Calculated properties

Compound & Symmetry & Functional & Average volume per atom [Å³/atom] \\
\hline
SrMg$_6$Al$_2$ & P4/mmm & PBEsol+D3(BJ) & 22.9 \\
Hf$_2$ZrN$_4$ & C2/m & r2SCAN-L & 13.3 \\